Calculated properties

With HSE, we obtain for cesium potassium iron oxide (CsKFe4O7) [No. 149] an E_form of -1.70 eV atom⁻¹. Calculations on lithium manganese oxide (LiMn3O4) [No. 12] with r2SCAN+U yield a volume of 10.1 Å3/atom. Calculations on rubidium germanium bromide (RbGeBr3) [No. 198] with r2SCAN+rVV10 yield an E_form of -1.14 eV atom⁻¹. With PBE linear response, mean field, we obtain for D019 Co3Pt [P63/mmc] (transition: Curie) a MFA Curie temperature from linear-response J_ij of 1920 K. Calculations on cesium niobium technetium selenide (Cs2Nb3Tc3Se6) [No. 174] with r2SCAN+rVV10 yield a K_0 of 35 GPa. With r²SCAN, we obtain for Zr2TaNb [Cmmm] a calculated density of 9.41 g/cm^3, a formation energy ΔE_cp relative to the most competing phases of 170 meV/atom, a cohesive energy of 6.27 eV atom⁻¹ and a total DOS at the Fermi energy of 1.64 per eV per atom. Calculations on cesium gold arsenide (Cs5AuAs2) [No. 166] with r2SCAN+rVV10 yield a volume of 38.7 Å3/atom. With r²SCAN, we obtain for KMn2(CN2)N [No. 123] a calculated density of 3.69 g/cm^3, a formation energy ΔE_cp relative to the most competing phases of 240 meV/atom and a cohesive energy of 4.49 eV atom⁻¹. With r2SCAN+U, we obtain for manganese indium oxide (Mn7In2O10) [No. 160] a total magnetic moment per atom of 0.26 μB/atom. With r²SCAN, we obtain for cerium chromium molybdenum oxide (Ce2CrMoO6) [No. 14] a maximum magnetic moment on an individual atom of 2.28 Bohr magnetons, a μ_0M_s of 0.19 T and an energy by which FM order is favored over the best competing order of -47 meV per magnetic atom. As measured, V2O5 (orthorhombic, Pmmn) has a cohesive energy of 3802 kJ/mol (atomization energy at 0 K). As measured, V2O5 (shcherbinaite, Pmmn) has a density of 3.36 g/cm³ (synthetic). With r²SCAN, we obtain for vanadium pentoxide (V2O5) [No. 199] a calculated density of 1.49 g/cm^3, a formation energy ΔE_cp relative to the most competing phases of 63 meV/atom and a cohesive energy of 5.77 eV atom⁻¹. With r²SCAN, we obtain for Mg5PbBi2 intermetallic [No. 166] a modulus of volume elasticity of 41 GPa, a G of 19 GPa and a Young's modulus E of 50 GPa.